Relaxed structures from a DFT study of antisite disorder in CaSi (Cmcm); long-range order parameter 0.75, where 1 is ordered and 0 random

They can include metastable forms, forms that only their symmetry keeps from distorting, and reference structures, such as a clean host or a free molecule. Many lattices were held, and may come from another functional. Learned potentials proposed many of the starting structures, and made any amorphous part.

A periodic cell (96 Ca and 96 Si atoms), relaxed in PBEsol with the lattice free:
192
Lattice="-4.6587 -10.952 -12.1419 -4.3103 -10.7353 11.8121 -15.6213 5.3915 -0.1885" pbc="T T T"
Ca -9.255 -9.606 -11.22
Si -17.782 -6.063 -11.147
Si -16.034 -9.87 -9.511
Ca -20.165 -6.896 -9.331
Si -17.936 -4.654 -9.25
Si -13.471 -5.089 -9.16
Si -6.834 -10.212 -9.111
Ca -11.175 -7.12 -9.112
Ca -6.798 -7.121 -9.068
Ca -15.711 -6.95 -9.136
Ca -9.11 -12.386 -9.049
Si -11.25 -10.182 -9.007
Ca -15.689 -3.686 -7.661
Ca -18.084 -9.334 -7.409
Ca -6.564 -14.828 -7.283
Si -18.019 -6.16 -7.338
Ca -11.106 -4.027 -7.274
Si -6.784 -11.736 -7.186
Si -13.451 -6.325 -7.161
Si -4.498 -6.224 -7.186
Ca -13.524 -9.409 -7.146
Ca -9.045 -9.431 -7.103
Ca -4.569 -9.347 -7.065
Si -8.957 -6.327 -7.11
Si -11.379 -11.63 -7.013
Si -17.649 -4.439 -5.69
Ca -17.55 -1.456 -5.57
Si -9.024 -15.582 -5.388
Si -20.153 -10.197 -5.381
Ca -15.86 -7.102 -5.368
Ca -9.043 -12.498 -5.308
Si -4.408 -4.749 -5.263
Si -15.698 -10.293 -5.225
Si -6.833 -10.302 -5.224
Si -9.039 -4.828 -5.188
Ca -17.872 -12.428 -5.086
Ca -6.639 -7.181 -5.066
Ca -11.282 -6.999 -5.138
Ca -20.039 -6.825 -5.089
Ca -13.819 -4.198 -5.119
Si -11.243 -10.207 -5.025
Ca -13.428 -12.436 -4.914
Si -13.356 -15.619 -4.755
Si -3.806 -8.724 -4.102
Si -11.76 -0.963 -3.603
Si -8.831 -17.121 -3.464
Si -20.18 -11.711 -3.497
Ca -6.924 -14.82 -3.43
Ca -20.188 -14.727 -3.356
Si -4.334 -6.277 -3.401
Ca -2.073 -4.12 -3.397
Ca -17.952 -9.478 -3.341
Si -13.759 -6.39 -3.26
Ca -6.633 -3.957 -3.339
Si -6.901 -11.681 -3.185
Ca -9.069 -9.264 -3.225
Ca -11.017 -14.756 -3.134
Si -15.697 -11.572 -3.089
Ca -13.596 -9.405 -3.077
Si -8.986 -6.149 -3.15
Ca -16.523 -4.539 -3.132
Ca -11.143 -3.963 -3.141
Si -6.97 -0.769 -2.992
Ca -15.544 -14.641 -2.948
Si -11.041 -11.573 -2.917
Si -12.808 -17.125 -2.687
Si -8.927 -12.821 -2.46
Si -18.471 -6.759 -2.384
Ca -14.286 -1.801 -2.404
Si -20.529 -7.943 -2.21
Si -4.147 -2.524 -1.928
Si -6.585 -9.766 -1.816
Si -4.402 -8.959 -1.81
Si -20.428 -10.277 -1.655
Si -15.627 0.615 -1.636
Ca -22.376 -12.485 -1.499
Si -13.795 -4.74 -1.545
Ca -9.675 -0.699 -1.545
Ca -15.591 -17.699 -1.438
Si -22.273 -15.529 -1.423
Ca -18.037 -12.359 -1.371
Ca -6.549 -6.954 -1.405
Si -4.443 -4.811 -1.406
Ca -17.951 -1.569 -1.41
Si -9.349 -16.237 -1.322
Si -17.868 -15.458 -1.253
Ca -11.558 -6.9 -1.211
Si -7.08 0.921 -1.248
Si -11.194 -19.984 -1.104
Si -13.424 -15.395 -1.11
Ca -13.402 -12.273 -1.107
Ca -15.82 -7.179 -1.146
Si -11.274 -9.927 -0.969
Si -15.884 -10.311 -0.924
Si -18.237 -4.799 -0.918
Ca -14.848 3.401 -0.709
Ca -8.794 -4.495 -0.561
Si -11.012 -17.763 -0.338
Ca -8.6 -11.093 -0.278
Ca -12.786 0.456 -0.322
Ca -6.581 -1.806 -0.188
Ca -18.553 -8.717 0.019
Ca -5.257 -11.476 0.124
Ca -7.043 -14.73 0.325
Ca -12.001 -3.267 0.285
Si -3.889 -1.605 0.28
Si -20.224 -11.485 0.42
Ca -2.017 -3.775 0.376
Si -15.532 -0.705 0.386
Si -13.854 -6.018 0.546
Si -17.766 -17.039 0.599
Ca -11.017 -14.711 0.615
Ca -15.835 -3.816 0.629
Ca -8.82 -20.12 0.713
Si -13.241 -17.031 0.668
Ca -19.906 -14.626 0.703
Ca -15.655 -14.741 0.788
Si -8.882 -17.167 0.861
Si -11.244 -11.553 0.898
Si -1.94 -0.412 0.881
Ca -13.636 -9.35 1.055
Si -18.092 -5.94 1.107
Ca -8.785 1.537 1.111
Si -7.627 -6.332 1.21
Ca -4.497 -8.639 1.306
Si -10.751 -0.843 1.374
Ca -9.624 -8.408 1.493
Ca -4.958 -4.891 1.568
Si -13.218 2.476 1.673
Ca -17.34 -10.991 1.941
Si -15.28 1.234 1.954
Si -20.296 -9.855 2.115
Si -7.607 -4.137 2.137
Si -12.273 -6.891 2.172
Si -13.492 -4.504 2.432
Ca -22.291 -12.291 2.478
Ca -13.625 -1.275 2.534
Si -13.269 -15.65 2.679
Si -8.924 -15.524 2.654
Ca -15.698 -6.735 2.72
Ca -13.167 -12.574 2.832
Si -6.673 -10.17 2.81
Ca -8.309 -1.569 2.775
Ca -17.386 -1.367 2.812
Si -17.477 -13.557 2.919
Ca -8.86 -12.295 2.922
Si -17.773 -4.368 2.893
Si -11.134 -10.337 2.983
Ca -10.222 -5.024 3.128
Ca -19.809 -7.099 3.174
Ca -6.781 -7.159 3.673
Si -15.925 -9.287 3.886
Si -20.047 -11.187 4.043
Si -13.232 -6.014 4.244
Ca -6.733 -14.582 4.511
Ca -11.102 -1.254 4.522
Si -14.914 -11.247 4.639
Ca -11.082 -14.887 4.709
Ca -12.973 -8.974 4.681
Si -4.232 -5.972 4.72
Si -17.659 -5.894 4.838
Ca -15.339 -3.844 4.768
Si -11.038 -11.873 4.857
Si -6.604 -11.466 4.889
Ca -4.385 -9.253 5.004
Si -15.238 -0.864 4.958
Ca -8.935 -9.336 5.099
Ca -6.818 -3.94 5.083
Si -17.643 -8.347 5.335
Ca -17.571 -11.621 5.534
Si -8.928 -6.237 5.549
Si -19.748 -9.543 5.773
Ca -11.622 -5.05 6.361
Ca -19.884 -6.741 6.618
Ca -17.675 -1.481 6.591
Si -11.044 -10.419 6.737
Si -15.176 -9.961 6.722
Ca -15.442 -6.86 6.667
Ca -13.367 -12.417 6.761
Si -17.626 -4.564 6.832
Ca -8.72 -12.384 6.892
Si -6.575 -10.138 6.969
Ca -6.539 -6.951 7.146
Si -9.801 -6.851 7.732
Ca -17.804 -9.194 8.185
Ca -12.617 -8.516 8.225
Si -17.774 -6.09 8.758
Si -13.268 -5.601 8.765
Ca -4.227 -9.098 8.924
Ca -8.868 -9.346 8.97
Ca -6.286 -11.49 9.748
Ca -15.347 -6.762 10.752

A periodic cell (96 Ca and 96 Si atoms), relaxed in PBEsol with the lattice free:
192
Lattice="0.1093 0.3392 15.8475 15.5703 -5.4297 -0.0052 6.687 16.3425 0.3936" pbc="T T T"
Ca 15.374 -4.15 0.505
Ca 11.202 -3.844 0.813
Si 13.745 -1.944 0.824
Ca 5.719 2.949 0.89
Si 8.79 15.523 1.006
Ca 19.851 6.891 1.239
Si 19.977 10.08 1.182
Ca 8.778 12.309 1.193
Ca 13.335 12.363 1.173
Si 11.896 -0.534 1.262
Ca 17.569 3.836 1.333
Ca 2.785 5.836 1.317
Si 10.974 10.159 1.294
Ca 9.337 1.636 1.365
Ca 15.59 6.976 1.397
Si 15.55 10.04 1.381
Si 13.326 4.942 1.536
Ca 6.363 6.217 1.476
Ca 6.364 9.629 1.534
Ca 13.356 2.056 1.598
Si 8.802 4.59 1.565
Ca 10.851 7.012 1.76
Si 16.01 -1.548 1.851
Ca 2.562 1.808 2.328
Ca 4.427 -1.327 2.58
Si 15.731 0.737 2.747
Ca 9.038 -1.468 2.804
Si 6.764 0.759 2.802
Si 11.438 0.767 3.219
Si 20.082 11.649 3.195
Si 11.133 11.742 3.157
Si 15.636 11.725 3.165
Ca 6.728 14.916 3.194
Si 4.337 4.188 3.28
Si 17.717 6.235 3.304
Ca 13.282 9.448 3.269
Ca 17.834 9.442 3.256
Si 6.664 11.836 3.327
Si 8.763 6.169 3.543
Si 13.273 6.314 3.502
Ca 8.985 9.47 3.544
Ca 13.612 -1.495 3.578
Ca 11.101 3.927 3.713
Ca 15.501 4.145 3.677
Si 17.488 1.913 3.785
Si 4.147 6.464 3.908
Ca 4.082 9.345 3.862
Ca 7.257 3.611 4.147
Si 2.297 -0.393 4.636
Si 8.526 0.925 4.634
Si 6.623 -0.745 4.689
Ca 15.555 -3.858 4.802
Si 11.022 -0.825 4.874
Ca 4.578 1.679 4.869
Ca 13.399 12.552 4.991
Ca 13.668 1.503 5.106
Ca 8.904 12.649 5.118
Ca 17.469 -0.702 5.19
Ca 19.996 7.158 5.199
Si 20.044 10.158 5.171
Si 6.573 10.327 5.238
Si 11.18 10.349 5.215
Si 15.628 10.346 5.187
Ca 17.869 12.502 5.197
Ca 6.619 7.197 5.306
Ca 15.546 7.213 5.259
Ca 11.209 7.188 5.426
Si 13.399 4.774 5.49
Si 17.706 5.226 5.473
Si 4.956 4.608 5.727
Si 9.197 5.055 5.725
Si 14.888 -1.188 6.463
Si 6.724 0.916 6.548
Si 11.26 0.825 6.579
Si 12.543 -1.366 6.725
Ca 8.873 -1.288 6.67
Si 2.261 0.959 6.668
Ca 4.454 -1.149 6.774
Si 15.692 1.042 7.042
Si 4.172 6.471 6.985
Ca 13.597 9.463 7.147
Si 20.07 11.693 7.063
Si 15.502 11.863 7.147
Ca 6.743 15.057 7.074
Si 7.204 4.867 7.206
Si 8.832 6.861 7.204
Ca 8.79 9.743 7.205
Ca 17.793 9.67 7.209
Si 6.588 11.821 7.172
Ca 15.755 4.085 7.306
Si 13.462 6.429 7.285
Si 17.745 6.716 7.309
Ca 4.241 9.607 7.286
Si 11.701 4.623 7.386
Ca 9.135 2.452 7.689
Ca 11.396 11.696 7.691
Si 17.725 0.64 8.229
Ca 11.216 -3.578 8.472
Ca 15.563 -3.565 8.528
Ca 4.513 1.952 8.477
Si 11.121 -0.477 8.577
Si 6.815 -0.343 8.59
Si 2.216 -0.402 8.691
Ca 13.286 1.847 8.688
Si 15.585 -0.545 8.845
Si 4.365 4.998 8.915
Si 9.06 5.251 8.922
Ca 6.463 7.229 8.986
Ca 11.161 7.311 9.128
Si 6.543 10.372 9.133
Si 20.045 10.4 9.124
Ca 8.463 12.917 9.109
Si 13.515 4.953 9.175
Si 17.767 5.195 9.161
Ca 20.038 7.275 9.181
Si 15.642 10.499 9.237
Ca 15.58 7.285 9.266
Ca 13.882 13.003 9.37
Si 17.738 1.973 10.184
Ca 6.697 4.035 10.399
Ca 4.6 -1.119 10.514
Ca 9.118 -1.118 10.489
Ca 13.316 -1.26 10.594
Si 2.309 1.026 10.634
Si 11.096 1.073 10.58
Si 6.92 0.938 10.707
Si 8.945 2.168 10.704
Ca 11.044 4.152 10.749
Ca 2.202 4.169 10.791
Si 15.554 1.008 10.896
Ca 10.93 11.602 10.918
Si 8.565 6.275 11.019
Si 4.366 6.364 10.981
Ca 15.63 4.137 11.086
Si 13.292 6.455 11.096
Si 17.834 6.486 11.148
Ca 8.602 9.351 11.078
Ca 4.284 9.55 11.06
Si 6.676 11.78 11.114
Si 20.035 11.872 11.111
Ca 6.682 15.092 11.077
Ca 13.482 9.492 11.242
Ca 17.854 9.72 11.179
Si 11.336 -3.303 11.35
Si 15.859 12.003 11.312
Ca 15.571 -3.685 12.576
Si 6.933 -0.698 12.623
Ca 13.277 1.843 12.636
Si 4.719 4.69 12.75
Si 15.496 -0.559 12.751
Ca 4.72 1.6 12.756
Ca 10.646 6.984 12.836
Si 8.964 15.754 12.846
Si 13.137 4.904 12.921
Ca 6.541 7.204 12.988
Ca 15.678 7.261 12.983
Si 20.121 10.263 13.038
Ca 17.829 1.627 13.076
Si 17.716 4.95 13.084
Ca 20.003 7.146 13.137
Si 6.586 10.315 13.067
Ca 13.334 12.54 13.148
Si 11.206 9.976 13.232
Si 15.586 10.334 13.177
Ca 8.704 12.557 13.205
Ca 9.549 1.054 13.295
Ca 9.494 -2.43 13.482
Ca 7.814 4.244 13.686
Ca 12.774 -1.592 14.008
Si 2.17 0.809 14.4
Ca 2.45 3.773 14.655
Ca 10.993 14.792 14.744
Ca 4.391 9.369 14.775
Ca 15.283 4.367 14.877
Si 4.66 5.884 14.858
Si 19.986 11.758 14.932
Ca 12.878 6.911 14.99
Si 11.093 11.751 15.021
Ca 6.698 14.966 14.969
Si 17.695 6.354 15.066
Ca 8.984 9.458 15.061
Ca 17.849 9.625 15.05
Si 6.623 11.703 15.073
Si 11.854 1.251 15.186
Ca 13.388 9.932 15.22
Si 15.673 11.643 15.239
Ca 11.25 4.176 15.301
Ca 15.189 0.601 15.433
Si 9.161 6.379 15.436
Ca 7.072 0.06 15.598
Si 10.167 -0.679 15.674
Si 4.115 1.017 15.838

A periodic cell (96 Ca and 96 Si atoms), relaxed in PBEsol with the lattice free:
192
Lattice="0.0652 10.5402 -11.9517 0.101 -10.7784 -12.1681 -18.1171 0.0307 0.1293" pbc="T T T"
Si -1.999 -1.375 -22.724
Si -6.92 0.902 -21.593
Ca -13.3 -1.595 -21.488
Ca -4.619 -1.443 -21.304
Ca -17.456 -1.596 -21.133
Ca -8.749 -1.444 -21.148
Si -11.199 0.615 -20.985
Si -1.968 -0.048 -20.803
Si -15.41 0.658 -20.847
Ca -3.273 2.416 -20.098
Si -5.772 0.737 -19.482
Ca -1.819 -4.306 -19.416
Si -11.183 -1.195 -19.421
Ca -17.882 1.345 -19.167
Ca -6.88 -4.245 -19.105
Ca -8.98 1.257 -19.139
Ca -13.312 1.185 -18.967
Ca -11.304 -4.011 -18.881
Si -6.773 -1.412 -18.928
Si -1.378 -1.08 -18.751
Ca -16.411 -4.621 -18.741
Ca -14.561 -1.995 -18.281
Ca -4.013 -1.161 -18.007
Si -17.341 -1.586 -17.877
Ca -6.422 3.098 -17.812
Si -4.168 -4.18 -17.691
Ca -15.766 3.42 -17.265
Ca -9.16 -1.643 -17.215
Si -6.66 0.281 -17.23
Si -2.019 0.738 -17.192
Si 0.108 5.765 -17.179
Si -12.103 -1.383 -17.088
Si -16.039 0.341 -17.112
Ca -11.347 3.538 -17.103
Si -13.722 -4.704 -17.033
Ca -2.21 3.762 -17.007
Si -10.989 0.735 -16.854
Si -0.136 -4.513 -16.812
Si -8.359 -4.474 -16.444
Ca -12.73 6.396 -16.294
Ca -5.657 -6.078 -15.969
Ca -6.041 -2.406 -15.888
Si -0.119 -2.103 -15.894
Ca -9.023 5.715 -15.888
Si -6.32 4.983 -15.844
Ca -13.74 0.719 -15.595
Si -0.05 -6.305 -15.324
Si -2.2 -0.831 -15.277
Ca -8.502 1.361 -15.26
Ca -11.336 -3.826 -15.161
Ca -4.426 1.319 -15.203
Ca 0.092 1.31 -15.172
Si -13.623 3.774 -15.179
Ca -15.654 6.018 -15.227
Ca -2.455 -4.268 -15.119
Si 0.035 4.388 -15.14
Ca -1.963 6.806 -15.094
Si -13.66 -6.109 -15.019
Ca -15.93 -3.988 -14.97
Si -16.074 -0.948 -15.004
Si -11.022 -0.774 -14.961
Si -8.822 -6.283 -14.854
Si -4.21 4.733 -14.828
Ca -6.285 7.419 -14.445
Si -7.323 -4.261 -14.183
Ca -11.614 1.817 -13.655
Si -9.481 3.662 -13.712
Si -5.033 -4.465 -13.476
Ca -9.508 8.747 -13.387
Si -1.338 -6.745 -13.339
Si -6.503 0.262 -13.346
Ca -11.985 5.291 -13.279
Ca -11.33 -6.9 -13.217
Ca -8.828 -1.796 -13.22
Si -2.134 0.59 -13.178
Ca -6.565 3.846 -13.179
Si -17.799 6.018 -13.181
Si -4.673 -8.862 -13.084
Si -3.765 -6.523 -13.092
Si -13.607 -4.676 -13.056
Ca -0.032 -1.694 -13.051
Ca -13.588 -1.601 -13.095
Si -15.783 0.533 -13.054
Ca -15.667 3.514 -13.093
Ca -12.98 9.159 -13.122
Si -0.038 -4.735 -12.956
Ca -4.262 -1.647 -13.043
Ca -2.076 3.801 -13.025
Ca -3.554 9.465 -13.019
Ca -16.016 -6.975 -12.931
Si -9.275 -4.75 -12.884
Si -9.007 5.864 -12.811
Si -4.17 6.206 -12.817
Ca -6.866 -6.947 -12.658
Ca -0.065 9.307 -12.648
Ca -6.595 10.386 -11.882
Ca -8.7 1.042 -11.551
Ca -15.305 6.643 -11.613
Si -15.401 9.587 -11.556
Si -11.292 -0.615 -11.371
Ca -1.681 -8.934 -11.328
Ca -13.519 -9.201 -11.173
Ca -9.536 -9.201 -11.18
Si -6.57 -0.952 -11.246
Si -2.183 -0.882 -11.169
Ca -4.39 1.439 -11.178
Ca 0.042 1.431 -11.201
Si -17.741 4.625 -11.192
Si -13.581 -6.099 -11.103
Ca -2.328 -4.316 -11.132
Ca -6.802 -3.947 -11.055
Ca -11.359 -3.839 -11.081
Si -15.863 -0.853 -11.068
Si -16.667 -9.79 -11.019
Si 0.001 -6.202 -10.988
Si -9.177 -6.145 -10.976
Ca -15.871 -3.986 -10.996
Ca -13.658 1.43 -10.994
Si -4.572 4.567 -11.037
Ca -9.938 3.813 -10.852
Ca -6.84 6.657 -10.926
Si -4.574 -6.388 -10.795
Ca -2.003 6.48 -10.807
Si -13.137 4.49 -10.731
Si -4.918 -8.812 -10.642
Ca -10.906 6.75 -10.219
Si -6.627 0.551 -9.362
Si -11.254 0.719 -9.372
Ca -9.012 -1.553 -9.291
Ca 0.027 -1.619 -9.254
Si -17.562 6.085 -9.274
Ca -4.436 -1.582 -9.192
Ca -13.518 -1.482 -9.168
Si -2.16 0.564 -9.248
Si -15.9 0.683 -9.176
Ca -15.64 3.856 -9.18
Ca -15.758 -6.918 -9.067
Si -9.067 -4.67 -9.063
Si -4.543 -4.659 -9.102
Si 0.039 -4.701 -9.079
Si -13.532 -4.617 -9.135
Si -3.164 4.105 -9.081
Ca -11.371 -6.846 -8.973
Ca -6.877 -6.754 -9.04
Ca -6.527 3.638 -8.984
Si -4.582 6.188 -9.017
Si -15.457 7.234 -8.901
Si -13.481 5.96 -8.764
Ca -11.73 3.506 -8.309
Si -9.21 4.873 -8.135
Ca -8.974 1.45 -7.745
Ca -11.166 -3.791 -7.274
Si -2.212 -0.882 -7.308
Si -6.7 -0.729 -7.337
Si -11.219 -0.629 -7.282
Ca -0.009 1.54 -7.269
Si -0.054 -6.201 -7.203
Ca -2.194 -3.991 -7.217
Si -15.866 -0.743 -7.215
Ca -4.118 1.76 -7.175
Ca -15.819 -3.878 -7.087
Ca -13.845 1.493 -7.145
Si -9.037 -6.047 -6.985
Si -13.535 -5.809 -6.982
Si -4.506 -5.772 -7
Si -4.728 4.703 -7.046
Ca -6.848 -3.876 -6.911
Si -13.895 4.533 -6.736
Si -6.691 1.095 -5.778
Ca 0.032 -1.664 -5.529
Si -11.39 1.116 -5.541
Si -0.827 3.942 -5.54
Ca -13.529 -1.154 -5.386
Ca -8.467 3.465 -5.437
Si -2.054 0.505 -5.335
Si -3.162 4.405 -5.276
Ca -4.517 -1.166 -5.159
Ca -8.951 -0.887 -5.176
Si -15.908 0.617 -5.181
Si -4.514 -4.405 -4.955
Ca -11.648 3.939 -4.791
Ca -15.947 3.681 -4.734
Si -11.417 -0.505 -3.464
Si -10.075 1.654 -3.501
Si -1.753 -0.749 -3.309
Ca -17.963 1.522 -3.214
Ca -13.576 1.591 -3.155
Ca -3.076 2.243 -3.25
Ca -7.169 1.201 -2.944
Ca -15.969 -1.296 -2.838
Si -11.136 0.877 -1.455
Si -15.688 0.934 -1.091
